Calculated properties

Crystal  Case  Method  Remark  Result
bilayer of α-In2Se3 (fourfold side up) on α-In2Se3 (fourfold side down) midway between AbBcA BaCcB and AbBcA CbAaC stacking  under a vertical pressure of 2 GPa, sites lettered from the bottom, anions in capitals  HSE06-D3(BJ) on r2SCAN+rVV10 geometries  not checked against measurements; a layer's own planes slip at some shifts, so it may keep its form only by symmetry; sensitive to the layer spacing, which this method didn't relax  energy (enthalpy) relative to AbBcA BaCcB stacking 58.00 meV per unit cell
scission of AlHF* into AlH* and F* on γ-TiAl(110) terminated by Al  -  optB88-vdW//rev-vdW-DF2  this method puts whole depositions too far uphill  reaction energy relative to isolated adsorbed species, without coadsorbate interactions 0.29 eV
surface-bound Mo(N(CH3)2) on molybdenum (110)  -  rev-vdW-DF2  -  shortest Mo(adsorbate)–Mo(surface) bond length 2.41 angstrom; d(N_ads–Mo_surf), shortest 2.21 angstrom; d(Mo–N) in the adsorbate 2.14 angstrom; d(C–N) in the adsorbate 1.47 angstrom
low-density a-InGaZnO4 model with ρ = 4.75 g·cm⁻³  O atom (neighbours Ga at 1.85 Å (which has 4 O), Ga at 1.89 Å (4 O), Zn at 1.91 Å (3 O)), defect-free, quenched sample 2, 1 eV broadening, energy scale calibrated to ZnO's measured peak  r2SCAN with half a core hole  not checked against measurements; a learned potential made the glass  maximum cross-section σ_max of the 1st of 2 O K-edge absorption peaks 1.55 Mb; absolute height of the 2nd of 2 peaks in the oxygen K-edge absorption spectrum 0.99 Mb
clean W(110)  reaction Mo(cht)(CO)3 → Mo(cht)(CO)3* (between the inhibitors; Mo(cht)(CO)3 = tricarbonyl(cycloheptatriene)molybdenum) at a full inhibitor layer of 3-hexyne (bound by hexyne → C6H9* + ½ H2; 3.4 per nm²), less one molecule per cell,, 1.48 nm² cell  rev-vdW-DF2//r2SCAN+rVV10  not checked against measurements; the top may be a constrained point on the way into the layer  ΔETS (vs. separated reactants) -0.01 eV; barrier height measured from the adsorbed state 0.56 eV
the gas-phase reaction Fe(CO)4(CNMe) → Fe(CO)4 + CNMe  CNMe: methyl isocyanide  a collision-limit estimate on r2SCAN-D4//PBE0-D3(BJ)  not checked against measurements; a ground state's spin is unsure  common logarithm of an upper bound on the high-pressure-limit rate constant in s⁻¹ at 200 °C -3.1; common logarithm of an upper bound on the high-pressure-limit rate constant in s⁻¹ at 300 °C 0.8; common logarithm of an upper bound on the high-pressure-limit rate constant in s⁻¹ at 400 °C 3.5
a-TiO2 with a surface OH coverage of 4.1 per nm²  reaction O-[C6H11]* + Hf(NMe2)4 → O-Hf(NMe2)3* + [C6H11]NMe2 (Hf(NMe2)4 = tetrakis(dimethylamido)hafnium) at a full inhibitor layer of 3-hexyne (bound by hexyne + H* → C6H11*; 2.7 per nm²), 1.46 nm² cell  r2SCAN+rVV10  one patch of a glass that a learned potential made  Bader net atomic charge of the reacting O at the saddle point -1.15 e; Bader net atomic charge of the reacting C at the saddle point 0.40 e; Bader net atomic charge of the reacting Hf at the saddle point 2.46 e; Bader net atomic charge of the reacting N at the saddle point -1.06 e
the gas-phase dissociation BClI → BI + Cl  -  PBE0-D3(BJ)//ωB97X-D3(BJ)  not checked against measurements  D_0 4.00 eV
gas-phase dissociative ionization e⁻ + Sb(SiMe3)3 → Sb(SiMe3)2⁺ + SiMe3 + 2 e⁻  -  B2GP-PLYP-D3(BJ)//ωB97X-D3(BJ)  not checked against measurements; a ground state's spin is unsure  thermodynamic energy threshold E_thr at 0 K 9.93 eV
gaseous Si(tBu)F3⁻  doublet, anion of: (tert-butyl)trifluorosilane  ωB97X-D3(BJ)  the ion is at best metastable  Hirshfeld charge q(Si) 0.19 e; Hirshfeld charge of the tBu ligand -0.33 e; lowest F Hirshfeld atomic charge -0.30 e; Hirshfeld charge of the most positive fluorine atom -0.27 e; Hirshfeld spin density on Si 0.67; Hirshfeld spin population on the tert-butyl ligand 0.10
gaseous SnOBr2  name: dibromooxotin  ωB97M-V//ωB97X-D3(BJ)  -  O-centred 2p character of the orbital holding the additional electron in the structurally relaxed anion 67 %; Sn-centred 5s character of the orbital holding the additional electron in the structurally relaxed anion 12 %; Br-centred 4p character of the orbital holding the additional electron in the structurally relaxed anion 11 %; Sn-centred 5p character of the orbital holding the additional electron in the structurally relaxed anion 6 %; root-mean-square radius of the excess electron's orbital at the optimized anion geometry 1.9 angstrom
a-WO3 with 4.1 OH/nm² (W native oxide model)  reaction pyridine → C5H4N* + H* (by C-H scission), 1.46 nm² cell, gas at 10 Pa  transition-state theory on optB88-vdW//r2SCAN+rVV10  r2SCAN+rVV10 missed its lab check on sticking probabilities; a lower path may exist; one patch of a glass that a learned potential made; with estimated vibrations  log10 of the rate constant from the adsorbed state in s⁻¹ at 250 °C -12.0
amorphous In-Ga-Zn oxide (In:Ga:Zn = 1:4:1)  H atom (neighbours Ga at 1.59 Å (which has 3 O), Ga at 1.99 Å (5 O); nearest O at 2.46 and 2.62 Å) at an O vacancy holding one H (charge +1; as H on metal; the missing O was bonded to 3 Ga; nearest metals Ga at 1.8 Å, Ga at 2.0 Å, Ga at 2.1 Å, Ga at 2.8 Å and Ga at 3.4 Å)  r2SCAN  such values missed their lab check, which had only other elements; a learned potential made the glass  ²H quadrupole coupling C_Q (eQV_zz/h) 0.083 MHz; quadrupolar asymmetry parameter ηQ 0.19
methylated amorphous SiO2 with 2.8 Si-CH3/nm² and 1.4 OH/nm² (model of SiOCH)  TiCl4 adsorbed, 1.45 nm² cell  transition-state theory on rev-vdW-DF2//r2SCAN+rVV10  not checked against measurements; one patch of a glass that a learned potential made; the slab may have a lower form  150 °C rate constant for desorption as the intact molecule, as log10(k/s⁻¹) 12.9
adsorbed SiClI on Si-terminated Mo3Si(110)  -  rev-vdW-DF2  -  q_Bader(ads) -0.23 e; work function change upon adsorption at one adsorbate per 1.35 nm² 0.15 eV; maximum harmonic vibrational wavenumber of the adsorbate 519 cm⁻¹
third transition state in the aqueous cleavage of the Si-O bond of SiF2-O in the ring SiF2O(SiH2O)2 (a cluster model of strained SiO2) by water  3 further explicit waters, in pure water, associative path; at this point: Si-O breaks and H transfer  B3LYP-D4/C-PCM  -  Si–O_LG distance (LG: leaving group) 1.937 angstrom; magnitude of the imaginary wavenumber 547 cm⁻¹